Calculations on the point defect Os_Si in 4H-silicon carbide (4H polytype, charge -1, spin 1/2, on the hexagonal site of Si, about Cs symmetry, nucleus: Os with 4 C at 2.00 to 2.06 Å, part of the defect and with the most spin) with r2SCAN on HSE06 geometries (remark: transition-metal guests' couplings missed their lab check; the orbital term is left out, and may be large; the isotropic part lacks core polarization; in a test radical the isotropic part was over 25% off the all-electron value) yield an axial ¹⁸⁹Os hyperfine coupling b (A∥ = a + 2b) of 77.7 MHz.

With r2SCAN on HSE06 geometries, we obtain for the point defect Os_Zr in monoclinic zirconia (charge +2, spin 1, about C1 symmetry, nucleus: Os with 7 O at 1.88 to 2.10 Å, part of the defect and with the most spin) (remark: transition-metal guests' couplings missed their lab check; the orbital term is left out, and may be large; the isotropic part lacks core polarization; in a test radical the isotropic part was over 25% off the all-electron value) an axial ¹⁸⁹Os hyperfine coupling b (A∥ = a + 2b) of 20.4 MHz.